DFT results

r2SCAN+rVV10 predicts that Sb$_{3}$SiSe$_{6}$ (10$\bar{1}$1) (No. 146) (remark: perhaps lowered by a distortion) has a surface energy of 0.2 J/m^2.

PBEsol predicts that Mg$_{2}$(BO$_{3}$)F (210) (No. 62) has a surface energy of 0.7 J/m^2.

r²SCAN gives Hf$_{2}$CuGa$_{3}$ (001) (No. 8) a surface energy of 1.7 J/m^2.

r²SCAN gives RaSr$_{2}$O$_{3}$ (10$\bar{1}$1) (No. 164) a surface energy of 0.6 J/m^2.

PBEsol predicts that Li$_{2}$ZrWO$_{6}$ (01$\bar{1}$5) (No. 146) has a surface energy of 1.2 J/m^2.

r²SCAN gives the (001) surface of Sr2La2O5 (C2/c) a surface energy of 0.8 J/m^2.

r2SCAN+rVV10 gives K$_{3}$AsSe$_{3}$ (110) (No. 198) a surface energy of 0.3 J/m^2.

r2SCAN+rVV10 gives the (001) face of dicesium trisulfide (Cs$_{2}$S$_{3}$) (No. 36) (remark: may be polar) a surface energy of 0.4 J/m^2.

r2SCAN+rVV10 predicts that the (101) surface of AgCuCdSnSe4 (I-4) has a surface energy of 0.5 J/m^2.

r²SCAN predicts that Al$_{5}$As$_{3}$Se$_{3}$ (100) (No. 8) (remark: may be polar) has a surface energy of 0.8 J/m^2.

r²SCAN gives ZrNi$_{4}$Zn (100) (No. 216) (no spin) a surface energy of 2.2 J/m^2.

r²SCAN predicts that TaCuAl (010) (No. 38) has a surface energy of 2.3 J/m^2.